Simulation summary

[r2SCAN] tetragonal Fe3Ir (P4/mmm), +3.6% biaxial strain in the (001) plane, other dimensions held: net spin moment = 2.48 Bohr magnetons per atom
[HSE06] GaInPAs (Pmm2), at 1 GPa: calculated bandgap = 1.22 eV